Simulation summary

PBE predicts that CsCrP$_{2}$Te$_{7}$ [#5] (ε_[100] = +2%, uniaxial) has a max. atomic spin moment m$_{s}$ of 2.860 μ_B, an elastic strain energy of 1.359 meV atom⁻¹ and a uniaxial stress (+ tensile, − compressive) of 0.544 GPa. HSE03 gives a sheet of HfZrS2Se2 (-1% biaxial strain in its plane) a computed minimum direct band gap of 1.123 eV.